Calculated properties

Calculations on the reaction iPr-amd* → CH3CH(CH3)NCCH3* + CH3CH(CH3)N* on Co/Si-terminated CoSi2(110) (iPr-amd: N,N'-diisopropylacetamidinate) with r²SCAN+rVV10//rev-vdW-DF2 (remark: the same calculation in rev-vdW-DF2 missed its lab check) yield an activation energy (Ea) relative to the adsorbed reactant state of 0.62 eV.
With HSE06, we obtain for a defect pair of Si-site Ge and Si-site C in alpha-quartz silicon(IV) oxide (space group P3_221) (net spin 0 μB at charge 0 and 1 μB at charge -1) (remark: one charge is never the lowest (negative U); such values missed their lab check) a relaxation energy in charge state 0, from the equilibrium geometry of charge state -1 of 2.63 eV.